Computed values

| Crystal | Theory | Remark | Result |
|---|---|---|---|
| Al(111)/ScPt(111) interface, fit 4 | r2SCAN+rVV10 | - | work of separation 2.97 J/m2; shortest nearest-neighbour distance across the interface 2.38 Å; work function difference (Al minus ScPt) -0.238 eV |
| MnO(100)/cubic CuI(100) interface | r2SCAN+rVV10 | - | work of separation 0.586 J/m2; shortest nearest-neighbour distance across the interface 1.98 Å; dipole-induced potential shift at the interface -1.29 eV |
| PtCoO₂(11-20)/TiC(100) interface | r2SCAN+rVV10 | - | work of separation 1.91 J/m2; shortest nearest-neighbour distance across the interface 1.97 Å; work function difference (PtCoO₂ minus TiC) 0.191 eV |
| Fm-3m Al(111) on P63/mmc GaSe(0001) | r2SCAN+rVV10 | this method failed a lab check: work of separation | work of separation 0.310 J/m2 |
| BL CrP₂S₇ | r2SCAN+rVV10 | this method failed a lab check: work of separation | work of separation 0.160 J/m2 |
| Pmc21 InGaN2(010) [wurtzite (10-10)] on Pbam Ca2SnO4(010) | r2SCAN+rVV10 | - | work of separation 1.71 J/m2; shortest nearest-neighbour distance across the interface 2.07 Å; dipole-induced potential shift at the interface 0.301 eV |
| hexagonal CdSe(10-10)/PbBi₂S₄(100) interface | r2SCAN+rVV10 | - | work of separation 0.446 J/m2; shortest nearest-neighbour distance across the interface 2.57 Å; dipole-induced potential shift at the interface 0.674 eV |
| Rb₂PtS₂(011)/BeSe(111)A interface, fit 3 | r2SCAN+rVV10 | - | work of separation 0.698 J/m2; shortest nearest-neighbour distance across the interface 2.22 Å; dipole-induced potential shift at the interface -3.06 eV |